AlN, Al-site P, charge -3, spin 1/2, about C1 symmetry, nucleus: Al with 4 N at 1.86 to 1.96 Å and 1 P at 2.43 Å, 2.43 Å from the atom with the most spin by DD-PBE0 on HSE06 geometries (remark: this charge is never the stable one) → ²⁷Al quadrupolar coupling constant -5.61 MHz, Voronoi spin population of the atom 0.080 electrons
alpha-Al2O3 in R-3c, Mg on Al's site next to a vacancy of Al, charge -1, spin 1/2, about C1 symmetry, nucleus: Al with 6 O at 1.85 to 1.96 Å, 3.98 Å from the atom with the most spin by DD-PBE0 on HSE06 geometries (remark: the ground state is unsure) → ²⁷Al quadrupolar coupling constant 2.71 MHz, Voronoi spin population of the atom 0.005 electrons